Computed values

formula, system, functional, V(3d) character of the hole left by vertical ionisation [%], V(4s) character of the hole left by vertical ionisation [%], r_rms of the orbital vacated on vertical ionisation [Å]
gaseous VCp(OH), name: (cyclopentadienyl)(hydroxo)vanadium, ωB97M-V//ωB97X-D3(BJ), 73, 20, 1.3